Computed values

compound, space group, case, method, remark, result
Co8Zn, I4/mmm, "(100) surface, ending in half a plane of Co2Zn over 3 Co", r²SCAN, -, moment within spheres of topmost atoms (Co) 2.00 μB
Ti3P, "P4_2/n, tetragonal", "(1 1 0) face, outermost layer 2 Ti, subsurface TiP", r²SCAN, -, moment within spheres of topmost atoms (Ti) 0.66 μB
FeBF5, "C2/c, monoclinic", "(0 0 1) face, outermost layer a half-occupied layer of Fe, subsurface F", r2SCAN+U, -, moment within spheres of topmost atoms (Fe) 3.37 μB
UCuGa, P63/mmc, "(11-20) surface, ending in UCuGa over UCuGa", r²SCAN, -, moment within spheres of topmost atoms (U) 2.61 μB
MnBiGeO5, "C2/c, monoclinic", "(0 0 1) face, outermost layer a half-occupied layer of Mn, subsurface O", r2SCAN+U, -, moment within spheres of topmost atoms (Mn) 3.25 μB
sarcopside-type Ni3P2O8, "P2_1/c, monoclinic", "(0 0 1) face, outermost layer Ni, subsurface O", r2SCAN+U, -, moment within spheres of topmost atoms (Ni) 1.59 μB
Al2Ni3Mn, "P-3m1, trigonal", "(01-12) face, outermost layer Al2Ni3Mn, subsurface Al2Ni3Mn", r²SCAN, -, moment within spheres of topmost atoms (Ni) 0.29 μB; moment within spheres of topmost atoms (Mn) 3.97 μB
Ti5TlSe8, "C2/m, monoclinic", "(0 1 0) face, outermost layer Ti5TlSe8, subsurface Ti5TlSe8", r²SCAN, -, moment within spheres of topmost atoms (Ti) 0.64 μB
Sr2CoO4, I4/mmm, "(001) surface, ending in O over Sr", r²SCAN, -, moment within spheres of topmost atoms (Co) 1.71 μB
V2S, P4/nmm, "(001) surface, ending in S over V", r2SCAN+rVV10, -, moment within spheres of topmost atoms (V) 0.67 μB
CoC4N2H4Cl2, "Cmmm, orthorhombic", "(0 1 0) face, outermost layer 2 H, subsurface Cl", r2SCAN+rVV10, -, moment within spheres of topmost atoms (Co) 2.55 μB
NbZrO4, "I4_1md, tetragonal", "(1 1 0) face, outermost layer 2 O, subsurface ZrNb", r²SCAN, -, moment within spheres of topmost atoms (Nb) 0.16 μB
zircon-type CrYO4, -, "(1 0 0) face, outermost layer O, subsurface YCrO2", r²SCAN, -, moment within spheres of topmost atoms (Cr) 0.62 μB
NiGd2O4, "I4/mmm, tetragonal", "(1 0 3) face, outermost layer a half-occupied layer of O, subsurface O and Gd", r2SCAN+U, -, moment within spheres of topmost atoms (Gd) 6.81 μB; moment within spheres of topmost atoms (Ni) 1.54 μB
Ga5Fe6, "C2/m, monoclinic", "(1 1 0) face, outermost layer a half-occupied layer of Fe, subsurface FeGa", r²SCAN, -, moment within spheres of topmost atoms (Fe) 2.92 μB
Co4TbB4, "P4_2/nmc, tetragonal", "(1 0 0) face, outermost layer B, subsurface a half-occupied layer of Co and TbCo2B2", r²SCAN, 4f moments left out, moment within spheres of topmost atoms (Co) 1.21 μB
NiGa2Se4, P-3m1, "(0001) surface, ending in Se over Ga", r2SCAN+rVV10, -, moment within spheres of topmost atoms (Ni) 1.32 μB
MnCo5Al6, Cmmm, "(001) surface, ending in half a plane of MnCo2 over 3 Al", r²SCAN, -, moment within spheres of topmost atoms (Mn) 4.27 μB; moment within spheres of topmost atoms (Co) 1.18 μB
silver hollandite (Mn4AgO8), -, "(1 0 0) face, outermost layer a half-occupied layer of Ag, subsurface O", r²SCAN, -, moment within spheres of topmost atoms (Mn) 3.15 μB
Ce2NiB10, Pbam, "(201) surface, ending in 2 B over B", r²SCAN, -, moment within spheres of topmost atoms (Ce) 0.75 μB
AuCu3-type Pd3Np, -, "(1 1 1) face, outermost layer Pd3Np, subsurface Pd3Np", r²SCAN, -, moment within spheres of topmost atoms (Np) 3.68 μB
PrCo2P2, I4/mmm, "(001) surface, ending in half a plane of Pr over P", r²SCAN, 4f moments left out, moment within spheres of topmost atoms (Co) 0.78 μB
VInZnF6, "C2, monoclinic", "(1 0 -1) face, outermost layer F, subsurface ZnInVF4", r2SCAN+U, -, moment within spheres of topmost atoms (V) 1.44 μB
SnGa2Co2, "P-3m1, trigonal", "(01-11) face, outermost layer Ga, subsurface Co", r²SCAN, -, moment within spheres of topmost atoms (Co) 1.39 μB